DFT results

| Crystal | Symmetry | Case | Method | Remark | Result | experimental value |
|---|---|---|---|---|---|---|
| Co₄YBaP₄ (101) | P4/mmm | 10.6 Å film | DFT (r2SCAN) | - | density of states within about 0.2 eV of the Fermi level 0.538 states/eV per atom | - |
| Zn₂IrY₃Mg₃ (101̄0) | P6̄2m | 12.3 Å film | optB88-vdW | - | work function 3.17 eV | - |
| Co2CuAl2 | I4/mmm | (110) surface, 6.0 Å film | DFT (r2SCAN) | - | calculated band gap 0.00 eV | - |
| TaSe3 | P21/m | Mg substituting for Ta (site 2 of 2), 1 in 8 | MACE-MPA-0 (machine-learned potential) | doubtful: it includes the strain energy of another functional's geometry | substitution energy 1.04 eV | - |
| CoZrHfSi₂ | C2/m | - | DFT-PBEsol | - | formation energy -0.96 eV/atom | - |
| GdKTe₂ (112̄0) | R3̄m | 8.9 Å film | DFT (r2SCAN) | - | electron affinity 2.99 eV | - |
| Li2O | P42/mnm | (100) surface, 10.7 Å film | DFT (r2SCAN) | - | ionization energy 3.35 eV | - |
| magnesium silicide (Mg₂Si) | Fm3̄m | S at the Si position (SSi), 1 in 16 | vdW-DF | doubtful: it includes the strain energy of another functional's geometry | substitution energy -1.28 eV | - |
| SrMgSe2 | R-3m | - | hybrid DFT (HSE06) | - | calculated band gap 3.19 eV | - |
| Al₄NiLa₂Ge₂ | I4/mmm | - | DFT-PBEsol | - | bulk modulus 84 GPa | - |
| UO₂Br | Cmcm | free-standing 2D crystal, 2 layers | TASK | - | electron affinity 6.00 eV | - |
| ZrWTi3C5 | R3m | Lu substituting for Zr, 1 in 4 | hybrid DFT (HSE06) | - | density of states within about 0.4 eV of the Fermi level 0.163 states/eV per atom | - |
| Ba3Ti2MoO9 | P-3m1 | - | hybrid DFT (HSE06) | doubtful: the run may have ended in a false, metastable or unconverged electronic or spin state | density of states within about 0.4 eV of the Fermi level 0.251 states/eV per atom | - |
| yttrium pyrogermanate (Y₂Ge₂O₇) | C2/m | - | hybrid DFT (HSE06) | - | calculated band gap 5.89 eV | - |
| SnCd₄S₃Te₂ | R3m | - | r2SCAN+SOC | doubtful: it includes the strain energy of another functional's geometry | formation energy -0.50 eV/atom | - |
| zinc-blende magnesium selenide | F4̄3m | Sb at the Se position (SbSe), 1 in 27 | DD-r2SCANH | - | calculated widest gap near the Fermi level 1.644 eV; net spin moment of the cell 1 μB; largest spin moment on one atom 0.472 μB | undoped MgSe (zincblende, F-43m): band gap = 4.0 eV |